Simulation summary

| formula | space group | theory | energy of formation [eV/atom] |
|---|---|---|---|
| Mg4STe3 | P3m1 | MS1 | -1.07 |
| MgHg3S2Te2 | R3m | PET-OMAD-S (machine-learned potential) | -0.41 |